First-principles data

Task: estimate the rev-vdW-DF2 result for ML SnS2 atop polar ML CuGaP2Se6 (√3×√3 on 1×1 cells, relative rotation 30°, lattice mismatch taken up by the polar layer, on switching its dipole from away from SnS2 to toward it) (remark: not checked against measurements).
Answer: change in the vacuum-to-vacuum electrostatic potential difference, Δ(φ_above − φ_below) 0.521 V, change in ΔEV (EV of SnS2 minus EV of the polar layer) -0.222 eV, shift in CB offset, SnS2 edge minus polar-layer edge -0.204 eV and Δ[⟨φ⟩(SnS2 atoms) − ⟨φ⟩(polar-layer atoms)] 0.224 V

Task: estimate the PBEsol (partly with r2SCAN force constants) + T-matrix and Boltzmann transport result for Cr incorporated on the Ga sublattice in gallium nitride GaN (neutral charge state, spin moment 3 μB, defect density 1×10²⁰ cm⁻³, orientationally averaged) (remark: the same calculation in r2SCAN missed its lab check; leaves out scattering by the defect's spin or reorientation; from a small supercell, whose images affect the defect strongly; the force constants are rough; sensitive to a small gap between the defect's levels).
Answer: lattice thermal conductivity reduction at room temperature 54 % and thermal resistivity increment ΔW (300 K) 5.3 m K/kW

Task: estimate the r2SCAN with HSE06 band edges result for Mn incorporated on the B sublattice in Al7BN8 (Cm, no. 8) (chemically ordered alloy, growth conditions giving the lowest formation energy, Δμ(Mn) = -0.43 eV, Δμ(B) = -1.72 eV with respect to elemental Mn and B) (remark: the host itself is unstable; the chemical potentials are unsure; not checked against measurements).
Answer: defect formation energy of the +2 charge state for EF at the valence band edge -3.44 eV, defect formation energy of the +1 charge state for EF at the valence band edge -2.57 eV, defect formation energy of the 0 charge state for EF at the valence band edge -1.18 eV, defect formation energy of the -1 charge state for EF at the valence band edge 1.12 eV, defect formation energy of the -2 charge state for EF at the valence band edge 6.52 eV and defect formation energy of the -3 charge state for EF at the valence band edge 11.86 eV

Task: estimate the r2SCAN meta-GGA result for an O atom (bonded to 1 In and 2 Ga; 3.57 Å from the defect) at an O vacancy (charge +2; the missing O was bonded to 1 In, 1 Ga and 1 Zn; nearest metals Zn at 2.4 Å, Ga at 2.8 Å, In at 2.9 Å, Ga at 3.1 Å and Ga at 3.2 Å) in amorphous 1:2:1 indium-gallium-zinc oxide (remark: such values missed their lab check; a learned potential made the glass).
Answer: C_Q (e²qQ/h) of ¹⁷O 4.51 MHz and quadrupole asymmetry parameter η 0.02

Q: What does PBE0-D3(BJ)/SMD//B3LYP-D4 give for the aqueous cleavage of the Si-O bond of SiF-O at a corner of the prism Si6O9, on the edge between its two triangles, whose other corners bear H (a cluster model of SiO2) by HF with H3O⁺ (with 3 extra water molecules treated explicitly, 1 mol L⁻¹ preassembled etchant, via an associative pathway) (remark: this method missed its lab check)?
A: The overall free-energy barrier ΔG‡ (25 °C, largest climb from the reactants or any earlier minimum) is 68.9 kJ/mol and the log10(k_Eyring/s⁻¹) per bond at 25 °C with 1 mol/L pre-associated etchant is 0.7.

Q: What does r2SCAN meta-GGA give for a Cr interstitial in anatase TiO2 (I41/amd, no. 141) (ground-state configuration along the migration path) (remark: a rival form or path lies close; not checked against measurements)?
A: The defect relaxation volume in charge state +3 at EF = E_VBM is 11.6 Å³ and the relaxation volume ΔV_rel of the +3 charge state, Fermi energy at the conduction band edge is 9.9 Å³.

Q: What does DD-PBE0 on HSE06 geometries give for C on O's site next to Si on Zr's site in monoclinic ZrO2 (P21/c) (charge +1, spin 1/2, on the O site with 4 Zr at a mean 2.21 Å, about C1 symmetry, nucleus: O with 3 Zr at 2.06 to 2.18 Å, 2.86 Å from the atom with the most spin) (remark: this charge is never the stable one)?
A: The ¹⁷O Fermi contact term is -6.46 MHz, the axial component of the ¹⁷O hyperfine tensor, (A∥ − A_iso)/2 is -1.54 MHz, the nuclear quadrupole coupling constant of ¹⁷O is 1.00 MHz and the Voronoi spin population of the atom is 0.011 electrons.

Q: What does PBEsol ΔSCF on r2SCAN geometries give for Mg incorporated on the Al sublattice paired with Ge incorporated on the Al sublattice in sapphire (Al2O3) (charge 0, atom: Ge with 6 O at 1.88 to 1.92 Å, part of the defect) (remark: such values missed their lab check)?
A: The Ge 2p core-level shift with respect to Ge_Al in the +1 charge state is -0.54 eV.

Q: What does r2SCAN molecular dynamics give for the recoil ejection of F from the surface of initially bare monoclinic HfO2(-111), then modified (added HF: 0.8 per nm²) (kick along the outward normal to the F atom, which has 2 F-Hf bonds to the surface and lies 0.81 Å below the highest atom, 1.31 nm² cell at 0 K, one trajectory after a recoil of 8.47 eV) (remark: the fragment may still share charge with the slab where its flight was stopped)?
A: The m(F) within the atomic spheres at t = 54.76 fs is 0.25 Bohr magnetons.

Q: What does optB86b-vdW give for a vdW bilayer of GaSe with zero twist angle and AbbA BccB stacking (biaxially strained by +2%, stacking written from the bottom layer up, anion sites capitalized) (remark: not checked against measurements; sensitive to the choice of valence shells)?
A: The vdW gap d_vdW (atomic plane to atomic plane) is 3.164 Å.

Q: What does LAK on r2SCAN geometries give for an O atom (bonded to 1 In and 3 Zn; 3.09 Å from the defect) at an O vacancy (charge 0; the missing O was bonded to 1 In, 1 Ga and 2 Zn; nearest metals Ga at 1.4 Å, Zn at 1.6 Å, Zn at 1.7 Å, In at 2.7 Å and Zn at 3.3 Å) in amorphous 5:1:6 indium-gallium-zinc oxide (remark: such values missed their lab check; a learned potential made the glass)?
A: The C_Q (e²qQ/h) of ¹⁷O is -1.82 MHz.

Task: estimate the PBEsol ΔSCF on r2SCAN+rVV10 geometries result for an F atom (bonded to Si of the surface; F-surface Si 1.58 Å) of reacted SF6 (split into F2S (on N) and 4 × F (on Si)) on bare β-Si3N4(0001) (coverage 0.67 per nm²) (remark: not checked against measurements; the surface is metastable, as it has a lower form; other products may be lower).
Answer: F 1s XPS chemical shift referenced to the F atom bonded to S in the free SF6 molecule -3.53 eV

Q: What does r2SCAN with half a core hole give for an O atom (of a hydroxyl; neighbours Zn at 2.02 Å (which has 4 O), Zn at 2.03 Å (4 O), Zn at 2.08 Å (4 O); H at 0.997 Å; 1.0 Å from the defect) at interstitial H (charge +1; as a hydroxyl; nearest metals Zn at 2.3 Å, Zn at 2.4 Å, Zn at 2.6 Å, In at 2.8 Å and Zn at 3.0 Å) in amorphous 5:1:3 indium-gallium-zinc oxide (remark: such values missed their lab check; a learned potential made the glass)?
A: The E_onset(with defect) − E_onset(without defect) for the same atom's O K-edge absorption is 2.21 eV and the O K-edge XAS centroid shift vs. the same atom in the defect-free structure is 1.45 eV.

Task: estimate the DD-PBE0 on HSE06 geometries result for Si on B's site next to a vacancy of N in h-BN (P63/mmc) (at the measured lattice, charge +1, spin 1/2, about C2 symmetry, nucleus: Si with 2 N at 1.71 Å, part of the defect, 2.21 Å from the atom with the most spin).
Answer: Voronoi spin population of the atom 0.168 electrons

Task: estimate the r2SCAN meta-GGA result for Ti interstitial migration in nickel silicide NiSi2 (Fm-3m, no. 225).
Answer: net atomic charge of Ti from Bader analysis, lowest-energy state 1.08 e, magnetic moment of Ti in the lowest-energy state 0 Bohr magnetons, defect-induced volume change upon relaxation, lowest-energy state 12.9 Å³, shortest Ti-Si distance in the lowest-energy state 2.46 Å and shortest Ti-Ni distance in the lowest-energy state 2.79 Å

Q: What does r2SCAN meta-GGA give for a Ga atom (bonded to 4 O; 2.94 Å from the defect) at an O vacancy (charge +2; the missing O was bonded to 1 Ga and 2 Zn; nearest metals Zn at 2.1 Å, Zn at 2.3 Å, Ga at 2.9 Å, Zn at 3.1 Å and Zn at 3.2 Å) in amorphous 1:1:4 indium-gallium-zinc oxide (remark: such values missed their lab check; a learned potential made the glass)?
A: The nuclear quadrupole coupling constant C_Q of ⁷¹Ga is 28.1 MHz and the quadrupole asymmetry parameter η is 0.70.